According to r2SCAN, SrSnSiO5 (C2/c) (at 300 K) has a frequency below which phonons contribute 50% of κL in 100 nm grains of 102 cm⁻¹ and a frequency below which phonons contribute 90% of κL in 100 nm grains of 317 cm⁻¹. According to r²SCAN+rVV10, Ti2TeSe6 (C2/m) (at 300 K) has a frequency below which phonons contribute 50% of κL in 100 nm grains of 38 cm⁻¹ and a frequency below which phonons contribute 90% of κL in 100 nm grains of 97 cm⁻¹.